DFT results

With optPBE-vdW, we obtain for Nb2 O6 S2 Ta1 W1 (Cm, no. 8) (remark: doubtful: it includes the strain energy of another functional's geometry) an energy of mixing from TaNb2WS8 and TaNb2WO8 in the Imm2 structure of 9.544 meV/atom.